Computed values

Q: What does RPBE give for a free-standing 2D crystal of SnSe2 (in-plane ε_xx = ε_yy = +1%)?
A: The electron affinity is 4.94 eV.

Q: What does LDA give for a sheet of HfPtSe2Te2 (remark: doubtful)?
A: The electron affinity is 4.83 eV.

Task: estimate the GGA-PBE result for a free-standing 2D crystal of HgSnCl4.
Answer: electron affinity 4.90 eV

Task: estimate the GGA-PBEsol result for a free-standing 2D crystal of BiI3.
Answer: electron affinity 3.92 eV

Q: What does r²SCAN give for a free-standing 2D crystal of SnO?
A: The electron affinity is 2.37 eV.

Task: estimate the HSE03 result for a free-standing 2D crystal of HfSe2.
Answer: electron affinity 4.85 eV

Task: estimate the GGA-PBE result for a free-standing 2D crystal of GeBiSbTe4 (uniaxially strained by +0.75% along a shortest lattice vector).
Answer: electron affinity 4.26 eV

Q: What does GGA-PBEsol give for a free-standing 2D crystal of MoS2?
A: The electron affinity is 4.16 eV.